Calculated properties

| Compound | Space group | Theory | Result |
|---|---|---|---|
| TaNiRh | P63/mmc | r2SCAN | real part of the dielectric constant at a wavelength of 633 nm 7.8; imaginary dielectric function ε_2(633 nm) 17 |
| BaPtSi | P213 | r2SCAN | imaginary part of the interband dielectric function at 0.5 eV 18; imaginary part of the interband dielectric function at 0.75 eV 16; imaginary part of the interband dielectric function at 1 eV 18; imaginary part of the interband dielectric function at 1.25 eV 20; imaginary part of the interband dielectric function at 1.5 eV 19; imaginary part of the interband dielectric function at 2 eV 14 |
| SrCuGa | P213 | r2SCAN | bare conduction-electron plasma energy E_p 2.50 eV; lowest plasmon energy 11.38 eV; plasmonic quality factor −ε_1/ε_2 at 633 nm 0.29; percentage of solar radiation absorbed by an opaque slab 41 %; visible transmittance T_vis at a film thickness of 10 nm 25 %; average imaginary part of the interband relative permittivity (800–2500 nm) 34 |
| La3Ni13B2 | P6/mmm | r2SCAN | enthalpy of formation -0.33 eV atom⁻¹ |
| RbCaMn2Br8 | P-3 | r²SCAN+U+rVV10 | ħω_p 0.78 eV; root mean square (RMS) electron velocity on the Fermi surface 0.95 ×10⁵ m/s; interconnect figure of merit ρλ 84.8 ×10⁻¹⁶ Ω m²; min. plasma freq. 0.72 eV; ħω_p (max) 0.81 eV; product of resistivity and electron mean free path along the most favourable axis 81.0 ×10⁻¹⁶ Ω m² |
| NbPd4Zn5 | P4/mmm | r2SCAN | real part of the dielectric constant at a wavelength of 633 nm -8.1; imaginary dielectric function ε_2(633 nm) 16 |
| Ni3AlGe | P-1 | r2SCAN | Ni 3d partial density of states at the Fermi level per eV per Ni atom 0.35; Al 3p partial density of states at the Fermi level per eV per Al atom 0.15; Ge 4s partial density of states at the Fermi level per eV per Ge atom 0.043; Ge 4p partial density of states at the Fermi level per eV per Ge atom 0.20 |
| TlScSe4 | P4/nbm | r²SCAN+rVV10 | V_zz at the Tl nucleus -4.90 ×10²¹ V/m²; EFG asymmetry parameter η at the Tl site 0.00; V_zz at the Sc nucleus 1.25 ×10²¹ V/m²; EFG asymmetry parameter η at the Sc site 0.00; magnitude of the Sc quadrupole coupling constant 6.67 MHz; highest pure quadrupole resonance frequency of scandium 1.43 MHz |
| C4H12Si | Pnma | r²SCAN+rVV10 | energy above the hull (EAH) 32 meV per atom; cohesive energy of the solid 3.98 eV atom⁻¹; mass density 0.94 g/cc |
| chalcopyrite CuGaSe2 | I-42d | r2SCAN | number of 3d electrons per copper atom in filled states 9.8; centroid of the occupied Cu 3d PDOS (E_VBM = 0) -1.88 eV; number of 4s electrons per gallium atom in filled states 1.1; centroid of the occupied Ga 4s PDOS (E_VBM = 0) -7.92 eV; number of 4p electrons per gallium atom in filled states 1.7; number of 4p electrons per selenium atom in filled states 4.6 |
| Ra2CeTaO6 | C2/m | r²SCAN+U | enthalpy of formation -3.43 eV atom⁻¹ |
| Y2RhCu3Ge4 | P-4m2 | r2SCAN | reflectance (λ = 450 nm) 52 %; reflectance (λ = 550 nm) 50 %; reflectance (λ = 633 nm) 54 %; reflectance (λ = 650 nm) 54 % |